Simulation summary

MS-B86bl gives a neutral O-site vacancy (V_O) (site 2 of 4) in NaCu2H2Se2O10 [C2/m, No. 12] (34 atoms per supercell) a net spin moment of the cell of 1.999 μB and a largest spin moment on one atom of 0.447 μB.